Simulation summary

We ran r²SCAN on SrWN3 [C2/m] (T = 300 K) and found that its median v_g (heat carriers, lowest-κ direction) is 1.7 km/s and its median relaxation time of heat-carrying phonons along the lowest-κ direction is 14 ps.

When hole transport in ordered CuIn0.5Al0.5Se1.5S0.5 [P1] is calculated with HSE06 + SOC, the peak relaxation-time-normalized power factor at room temperature with S at least 100 μV K⁻¹ in absolute value is 14 ×10¹⁰ W/(m K² s).